We ran DFT (r2SCAN) on zinc-blende MnN in F-43m (-1% biaxial strain in the (110) plane) and found that its calculated minimum vertical band gap is 0.551 eV.